First-principles data

MoWTa6 (I4/mmm) (-0.5% isotropic strain within the (110) plane) was studied in TM, where its mean density of states in a window of roughly ±0.2 eV centred on E_F equals 1.093 states/eV per atom.
Ag3W5 (C2/m) was studied in GGA-PBEsol, where its mean density of states in a window of roughly ±0.2 eV centred on E_F equals 0.711 states/eV per atom.
Within r²SCAN, GaFeY (P4/nmm) ((110) in-plane biaxial strain of +2%, no out-of-plane cell relaxation) is found to have a mean density of states in a window of roughly ±0.2 eV centred on E_F of 0.572 states/eV per atom, a ΔE vs. the undeformed cell of 8.456 meV per atom and an average in-plane stress (tensile positive) of 3.640 GPa.
GaHgSe2 (I4/mcm) (under 2 GPa) was studied in GAM, where its mean density of states in a window of roughly ±0.2 eV centred on E_F equals 0.494 states/eV per atom.
SnGe (C2/m) (-3.6% isotropic strain within the (010) plane) was studied in LDA, where its mean density of states in a window of roughly ±0.2 eV centred on E_F equals 0.401 states/eV per atom.
Within HSEsol+SOC, NiIr8 (I4/mmm) (ε_[100] = -1.5%, uniaxial) is found to have a mean density of states in a window of roughly ±0.2 eV centred on E_F of 0.848 states/eV per atom.
Ni2PdCoMn2 (P4/mmm) (under 4 GPa) was studied in r²SCAN, where its mean density of states in a window of roughly ±0.2 eV centred on E_F equals 0.627 states/eV per atom, its spin polarization near the Fermi level equals -54.15 % and its highest spin moment of any atom equals 3.912 Bohr magnetons.
RhAgNiAl5 (P3m1) (at 6 GPa) was studied in mBEEF, where its mean density of states in a window of roughly ±0.2 eV centred on E_F equals 0.212 states/eV per atom.